{"compound": "tetragonal Cu2Sb", "space_group": "P4/nmm, No. 129", "system": "Ag_{Cu} center (12-fold site), -1.5% biaxial strain in the (001) plane, 1/16 doping", "method": "PET-OMat-S (machine-learned potential)", "substitutional energy [eV]": 0.42}
{"compound": "KAuCl4", "space_group": "P21/c", "system": "Pt substituting for Au (site 2 of 2), 1 in 4", "method": "GGA-PBEsol", "remark": "doubtful: it includes the strain energy of another functional's geometry", "substitutional energy [eV]": 0.25}